DFT results

With r2SCAN+rVV10, we obtain for Cs4Ta2S11 (space group Pca2_1, orthorhombic) a self-trapped hole level depth of 0.66 eV and a self-trapping energy EST of a hole of 0.28 eV.